* interphase-boundary diffusion of Pd along coincidence-matched Cu(111)/β-Si3N4(0001), lattices matched 9:1 by surface cells, in-plane rotation 0°, Si3N4 lattice strained to fit by -0.3% and -0.3%: RPBE (remark: the same calculation in r2SCAN missed its lab check; an idealized interface) Em(Pd_Cu–V_Cu) along [-101] 1.06 eV, Em(Pd_Cu–V_Cu) along [1-21] 1.06 eV